First-principles data

Crystal  System  Theory  Remark  Result
substitutional N on an O site with added H near the amorphous Al2O3/amorphous InGa3Zn2O8 interface  0.2 Å into the a-InGa3Zn2O8 from interface 1  r2SCAN meta-GGA  one site in one model; a metastable level in HSE06; the glass itself may hold the carrier; the passivant doesn't stay bonded at the defect; includes a wider rearrangement of the stack; an unsure charge correction; its depth differs with its charge; the same calculation in HSE06 missed its lab check  transition level above valence band of amorphous InGa3Zn2O8 (+6/+5) 0.26 eV
substitutional C on an O site with added H near the amorphous HfO2/amorphous InGa3Zn2O8 interface  6.8 Å into the a-InGa3Zn2O8 from interface 2  HISS  one site in one model; one charge is only metastable; the glass itself may hold the carrier; includes a wider rearrangement of the stack; the same calculation in HSE06 missed its lab check  transition level above valence band of amorphous InGa3Zn2O8 (+1/0) 4.07 eV